{"compound": "Ca2NiZn2", "space_group": "No. 12", "method": "r2SCAN", "elastic stiffness C44 [GPa]": 23.0, "elastic stiffness C55 [GPa]": 18.0, "elastic stiffness C66 [GPa]": 19.8, "elastic stiffness C15 [GPa]": -1.2, "elastic stiffness C25 [GPa]": 6.5, "elastic stiffness C35 [GPa]": -5.2}